DFT results

According to r²SCAN, an O vacancy with 2 N in place of 2 O beside it near the interface of monoclinic HfO2(001) on amorphous SiO2 (distance to interface 1 = 0.7 Å, in m-HfO2) (remark: one site in one model; a metastable level in HSE06; the same calculation in HSE06 missed its lab check) has a (+1/0) charge transition level above the VBM of monoclinic HfO2 of 1.39 eV.